DFT results

Task: estimate the DD-PBE0 on HSE06 geometries result for Te on As's site next to a vacancy of Ga in zinc-blende GaAs in F-43m (charge -1, spin 1/2, about Cs symmetry, nucleus: As with 4 Ga at 2.45 to 2.48 Å, 4.06 Å from the atom with the most spin, mean of 2 alike) (remark: sensitive to the k-mesh; the isotropic part lacks core polarization).
Answer: isotropic ⁷⁵As hyperfine coupling a 14.9 MHz and axial ⁷⁵As hyperfine coupling b (A∥ = a + 2b) 18.2 MHz